Compound & Space group & Case & Method & Calculated band gap [eV] \\
\hline
NbW4Mo & C2/m, No. 12 & +3% uniaxial deformation along [010] & DFT (LDA) & 0.00 \\